| compound | case | theory | remark | permittivity between fields of ±1 MV/cm (normal to the film) | polarization induced by 1 MV/cm (normal to the film, in the stiffer sense) [μC/cm²] | energy density stored at 1 MV/cm (normal to the film, in the stiffer sense) [J/cm³] |
|---|---|---|---|---|---|---|
| perovskite-type SrTiO$_3$ in which barium replaces 1 of the strontium atoms in 4 formula units | (111) film at -2% biaxial strain, space group Pm, pseudocubic axes a ≤ b ≤ c, single domain at 0 K and fixed strain | PBEsol | the same calculation in r2SCAN+rVV10 missed its lab check; functionals disagree on how polar it is; for one orientation of the dopants; seems to include a switch that may be irreversible; the cell is polar, so this may be a frozen ferroelectric's response; omits the quantum motion that keeps real SrTiO3 non-polar | 330 | 11.61 | 4.91 |